Simulation summary

mBEEF run on Ce2CuMg4Pt (space group Pm) (remark: doubtful: the average over energy may be far from the value at the Fermi level itself, and can even change the other way) finished: density of states N(E) averaged over approximately E_F ± 0.4 eV = 1.038 states/eV per atom, spin polarization near E_F = 50.33 %